Computed values

We ran rVV10 on an atomically thin sheet of monoclinic Cl4FeMn (C2/m) (1L nanosheet) and found that its energy of cleavage is 0.26 J/m2. When an atomically thin sheet of monoclinic S4SnZr (C2/m) (2L) is calculated with DFT (LDA), the energy of cleavage is 0.27 J/m2. When an atomically thin sheet of monoclinic MoS2Se2W (Pm) (1L nanosheet) is calculated with rev-vdW-DF2, the energy of cleavage is 0.38 J/m2. When an atomically thin sheet of hexagonal Ga2SeTe (P6_3mc) (2L) is calculated with DFT (LDA), the energy of cleavage is 0.16 J/m2. When a sheet of AlOF (Pmmn) (2 layers) is calculated with PBE+D3(BJ), the energy of cleavage is 0.30 J/m2. We ran r²SCAN+D3(BJ) on an atomically thin sheet of rhombohedral S3Se3Sn2Ti (R3) (1L nanosheet) and found that its energy of cleavage is 0.30 J/m2. When an atomically thin sheet of monoclinic BiGaSe8Ta2 (P2) (2L) is calculated with PET-OMAD-S+D3(BJ) (machine-learned potential), the energy of cleavage is 0.73 J/m2. We ran r²SCAN+D3(BJ) on a sheet of WAsBr (P63mc) (2 layers) and found that its energy of cleavage is 0.80 J/m2. When an atomically thin sheet of monoclinic Se4SnV (P2/m) (1L nanosheet) is calculated with PBE+D3(BJ), the energy of cleavage is 0.48 J/m2. We ran MACE-MPA-0+D3(BJ) (machine-learned potential) on a sheet of In2TeSe (R3m) (2 layers) and found that its energy of cleavage is 0.31 J/m2. We ran PBE+D3(BJ) on an atomically thin sheet of rhombohedral Sb2Se3 (3L) and found that its energy of cleavage is 0.43 J/m2. When an atomically thin sheet of orthorhombic BrIn (Cmcm) (2L) is calculated with rev-vdW-DF2, the energy of cleavage is 0.33 J/m2. We ran MACE-MPA-0+D3(BJ) (machine-learned potential) on a sheet of BiSbSeTe2 (P21/m) (1 layer) and found that its energy of cleavage is 0.45 J/m2. We ran DFT (LDA) on an atomically thin sheet of epsilon-GaTe (1L nanosheet) and found that its energy of cleavage is 0.19 J/m2. We ran DFT (LDA) on a sheet of 1T-TiSSe (P3m1) (3 layers) and found that its energy of cleavage is 0.37 J/m2. We ran PBE+D3(BJ) on a sheet of 1T-SnSe2 (P-3m1) (3 layers) and found that its energy of cleavage is 0.37 J/m2.